[DFT-PBEsol] orthorhombic MoW2S9 (Cmmm, no. 65), at 3 GPa: density of states within about 0.4 eV of the Fermi energy = 0.586 states/eV per atom
[PW91] hexagonal Pt6Au5Zn (P-6m2, no. 187): density of states within about 0.4 eV of the Fermi energy = 0.511 states/eV per atom
[optB88-vdW] WMoN2 (P3m1), P3m1 order with 12% unlike pairs: density of states within about 0.4 eV of the Fermi energy = 0.407 states/eV per atom
[DFT-PBEsol] monoclinic TiTa5Ru6 (P2/m, no. 10), at 3 GPa: density of states within about 0.4 eV of the Fermi energy = 0.596 states/eV per atom
[SCAN] monoclinic NbWO4 (P21/c, no. 14), at 2 GPa: density of states within about 0.4 eV of the Fermi energy = 0.898 states/eV per atom
[DFT-PBE] orthorhombic RhPtPb4 (Cmme, no. 67) (remark: doubtful): density of states within about 0.4 eV of the Fermi energy = 0.524 states/eV per atom
[rev-vdW-DF2] insizwaite (PtBi2): density of states within about 0.4 eV of the Fermi energy = 0.407 states/eV per atom
[DFT-PBEsol] orthorhombic ordered Ta0.125Nb0.875N (Fmm2, no. 42): density of states within about 0.4 eV of the Fermi energy = 0.122 states/eV per atom